DFT results

In4Al4As3PBi4 (#44)
functional: PBEsol
energy of mixing ΔE_mix (reference states: InAlAsBi and InAlPBi, both in space group Pmm2): 0.950 meV/atom